crystal  space group  system  theory  l = 1 component of the spin population in the atom's PAW sphere [electrons]
α-alumina  R$\bar{3}$c  calcium substituting for aluminum complexed with zirconium substituting for aluminum, charge +1, spin 1/2, about C1 symmetry, nucleus: O with 3 Al at 1.86 to 1.93 Å, 1 O at 2.12 Å and 1 Ca at 2.13 Å, 2.12 Å from the atom with the most spin  HSE06  0.370
MgO (magnesium oxide)  Fm$\bar{3}$m  osmium substituting for magnesium, charge +3, spin 3/2, about Oh symmetry, nucleus: O with 1 Os at 1.96 Å and 5 Mg at 2.17 to 2.33 Å, 1.96 Å from the atom with the most spin, mean of 6 alike  HSE06  0.096
m-hafnium oxide  -  silver substituting for hafnium, charge 0, spin 1/2, about C1 symmetry, nucleus: O with 3 Hf at 2.06 to 2.16 Å and 1 O at 2.36 Å, 2.36 Å from the atom with the most spin  HSE06  0.156
monoclinic ZrO2  P21/c  Si on Zr's site next to interstitial O, charge +1, spin 1/2, about C1 symmetry, nucleus: O with 4 Zr at 2.13 to 2.27 Å, 3.62 Å from the atom with the most spin  HSE06  0.014